Computed values

With PBEsol on HSE06 geometries, we obtain for Sc in an interstitial position in diamond cubic Si (charge 0, spin 3/2, about Td symmetry, nucleus: Si with 4 Si at 2.34 to 2.45 Å and 1 Sc at 2.79 Å, 2.79 Å from the atom with the most spin, mean of 6 alike) (remark: the ground state is unsure; sensitive to the k-mesh; the isotropic part lacks core polarization) a ²⁹Si isotropic hyperfine coupling constant of 0.64 MHz and an axial spin-dipolar term b of the ²⁹Si A-tensor (A∥ = a_iso + 2b) of -2.05 MHz.